First-principles data

Compound; Symmetry; Method; Remark; E_form [eV/atom]
TiZnAu; No. 107; GGA-PBEsol; -; -0.31
VNb3C2N2; P3m1; MACE-MPA-0 (machine-learned potential); -; -0.53
CaGa₂Bi₂; No. 194; MACE-MPA-0 (machine-learned potential); -; -0.29
SbGaO₃; No. 160; LDA; doubtful: it includes the strain energy of another functional's geometry; -1.79
NaZnP; No. 187; GGA-PBEsol; -; -0.37
HfPtGe; No. 62; WC; doubtful: it includes the strain energy of another functional's geometry; -0.95
Zr12In2BiPb; Fm-3; GGA-PBEsol; -; -0.26
Pb3MgTeSSe2; C2/m; GGA-PBEsol; -; -0.61